At the MACE-MPA-0 (machine-learned potential) level, O4SbTa (Cmmm) shows a ΔHf of -2.2 eV/atom.

At the PBEsol level, MgCd2ZnSe4 (P3m1) shows a ΔHf of -0.7 eV/atom.

According to WC, 3C-CSi has a ΔHf of -0.3 eV/atom. Measurements on it find a formation enthalpy of -65.3 kJ/mol (cubic, beta, 298.15 K).

At the PBE+D3(BJ) level, TaMoS2Se2 (P-6m2) shows a ΔHf of -0.9 eV/atom.

At the PBE level, LaFe2NiIn6 (Pmmn) shows a ΔHf of -0.2 eV/atom.

At the LDA level, CCr2Mo2N3 (P-3m1) (remark: doubtful: it includes the strain energy of another functional's geometry) shows a ΔHf of -0.7 eV/atom.

At the PBE level, RuNi2Sn intermetallic (Fm-3m) shows a ΔHf of 0.1 eV/atom.

At the PBEsol level, CNZr2 (P-3m1) shows a ΔHf of -1.5 eV/atom.